Simulation summary

We ran HSE06 on r2SCAN geometries on an O atom (bonded to 4 In at 2.14 to 2.23 Å) in amorphous In$_2$O$_3$ (defect-free, quenched sample 4) (remark: such values missed their lab check; a learned potential made the glass) and found that its electric quadrupole coupling constant C_Q of the O-17 nucleus is -1.73 MHz.
We ran r2SCAN meta-GGA on an O atom (bonded to 2 Ga and 2 Zn; 2.68 Å from the defect) at an O vacancy holding one H (charge +1; as H on metal; the missing O was bonded to 2 Ga and 1 Zn; nearest metals Zn at 2.2 Å, Ga at 2.2 Å, Ga at 2.4 Å, Zn at 2.8 Å and Ga at 3.2 Å) in amorphous InGaZnO$_4$ (remark: such values missed their lab check; a learned potential made the glass) and found that its electric quadrupole coupling constant C_Q of the O-17 nucleus is -2.92 MHz and its asymmetry parameter η of the electric field gradient tensor is 0.56.